DFT results

## 4H-CSi (P6_3mc), P_i defect, polytype 4H, total charge Q = +1
r2SCAN + T-matrix results
remark: not checked against measurements; the defect's scattering is probably a little low; a weak resonance can come from the cell's size
ν_res for phonon scattering: 5.0 THz